{"compound": "(11-20)-oriented VTi3C2P2 surface", "space_group": "P3m1", "system": "film thickness 7.8 Å", "method": "HSE06 hybrid DFT", "work function [eV]": 4.2}
{"compound": "(11-20)-oriented InPt2Ba surface", "space_group": "P6_3/mmc", "system": "film thickness 11.6 Å", "method": "HSE06 hybrid DFT", "work function [eV]": 3.2}
{"compound": "RuTaZr", "system": "(110) surface slab, thickness of about 11 Å, with substitution of the outermost Ru by Rh", "method": "HSE06 hybrid DFT", "work function [eV]": 4.1}
{"compound": "(100)-oriented Ca2PF surface", "space_group": "Pmmn", "system": "film thickness 9.6 Å", "method": "PBEsol+D3(BJ)", "work function [eV]": 3.2}
{"compound": "TiErGe", "system": "(001) surface slab, thickness of about 8 Å, with substitution of the outermost Er by Gd", "method": "LDA+U", "work function [eV]": 3.0}
{"compound": "TmAuSn", "space_group": "F-43m", "system": "(110) surface, 4.7 Å film", "method": "r2SCAN meta-GGA", "work function [eV]": 3.6}
{"compound": "(100)-oriented Sn3RuSr surface", "space_group": "I4mm", "system": "film thickness 4.8 Å", "method": "TM", "work function [eV]": 3.8}
{"compound": "Ca2AlSi", "space_group": "Amm2", "system": "(010) surface, 11.1 Å film", "method": "DFT-LDA", "remark": "doubtful: the smearing may have much effect on the result", "work function [eV]": 3.2}
{"compound": "(110)-oriented Al5Ni surface", "space_group": "P4/mmm", "system": "film thickness 3.9 Å", "method": "DFT (PBEsol)", "work function [eV]": 4.5}
{"compound": "Al2NiIr2Ru3", "system": "(110) surface slab, around 8 Å in thickness, indices relative to the ordered structure's axes, outermost Al exchanged for Ti", "method": "HSE06 hybrid DFT", "work function [eV]": 4.9}
{"compound": "(100)-oriented PdMgSr surface", "space_group": "Pnma", "system": "film thickness 15.0 Å", "method": "DFT-LDA", "work function [eV]": 3.8}
{"compound": "(001)-oriented Al6Au2Pd surface", "space_group": "Immm", "system": "film thickness 6.3 Å", "method": "MS0", "work function [eV]": 4.6}
{"compound": "CuAg2Co2", "system": "(001) surface slab, around 11 Å in thickness, indices relative to the ordered structure's axes, outermost Ag exchanged for Ru", "method": "HSE06 hybrid DFT", "remark": "doubtful", "work function [eV]": 4.7}
{"compound": "Ti2TaGe2", "space_group": "P4/mbm", "system": "(100) surface, 6.8 Å film", "method": "r2SCAN meta-GGA", "work function [eV]": 4.2}
{"compound": "VCr2Mn", "space_group": "I4/mmm", "system": "(100) surface, 4.0 Å film", "method": "HSE06 hybrid DFT", "work function [eV]": 4.7}
{"compound": "(100)-oriented Fe2ThSi2 surface", "space_group": "I4/mmm", "system": "film thickness 6.0 Å", "method": "r2SCAN meta-GGA", "remark": "doubtful", "work function [eV]": 4.0}
{"compound": "(101)-oriented L10 RhV surface", "system": "film thickness 6.5 Å", "method": "HSE06 hybrid DFT", "work function [eV]": 4.7}
{"compound": "(100)-oriented Sn2Ti2Sc2O surface", "space_group": "I4/mmm", "system": "film thickness 10.3 Å", "method": "HSE06 hybrid DFT", "work function [eV]": 3.8}
{"compound": "TiRh2", "space_group": "Pnma", "system": "(010) surface, 8.2 Å film", "method": "HSE06 hybrid DFT", "work function [eV]": 4.3}
{"compound": "Ga2PtLa", "system": "(001) surface slab, around 9 Å in thickness, indices relative to the ordered structure's axes, outermost Ga exchanged for In", "method": "HSE06 hybrid DFT", "work function [eV]": 4.2}
{"compound": "(111)-oriented Sc6Si2C surface", "space_group": "Fm-3m", "system": "film thickness 15.0 Å", "method": "HSE06 hybrid DFT", "work function [eV]": 3.7}
{"compound": "(101)-oriented Co2Zr3Mg surface", "space_group": "P4/mmm", "system": "film thickness 5.9 Å", "method": "DFT (PBEsol)", "work function [eV]": 3.8}
{"compound": "(101)-oriented AlTa2 surface", "space_group": "I4/mcm", "system": "film thickness 13.9 Å", "method": "DFT (PBEsol)", "work function [eV]": 4.2}
{"compound": "(001)-oriented TiTa2O6 surface", "space_group": "P4_2/mnm", "system": "film thickness 13.3 Å", "method": "r²SCAN+rVV10", "work function [eV]": 3.4}
{"compound": "LaOsGe3", "space_group": "I4mm", "system": "(100) surface, 4.4 Å film", "method": "r2SCAN meta-GGA", "work function [eV]": 4.1}
{"compound": "LaAl2Ge2", "system": "(11-20) film, about 8 Å thick", "method": "DFT (PBEsol)", "work function [eV]": 3.7}
{"compound": "(110)-oriented AgYLaMg surface", "space_group": "P4mm", "system": "film thickness 7.9 Å", "method": "r2SCAN meta-GGA", "work function [eV]": 3.3}
{"compound": "BaScSi", "space_group": "P4/nmm", "system": "(100) surface, 9.5 Å film", "method": "TM", "work function [eV]": 2.9}
{"compound": "(010)-oriented Zn5Pt6Zr surface", "space_group": "Cmmm", "system": "film thickness 12.0 Å", "method": "r2SCAN meta-GGA", "work function [eV]": 4.8}
{"compound": "(11-20)-oriented GaIrCaBa surface", "space_group": "R3m", "system": "film thickness 4.3 Å", "method": "DFT (PBEsol)", "work function [eV]": 2.6}
{"compound": "(100)-oriented Al3CuRu2 surface", "space_group": "Pmma", "system": "film thickness 10.4 Å", "method": "HSE06 hybrid DFT", "work function [eV]": 4.8}
{"compound": "(11-20)-oriented IrTiGe surface", "space_group": "P-6m2", "system": "film thickness 4.2 Å", "method": "DFT (PBEsol)", "work function [eV]": 4.6}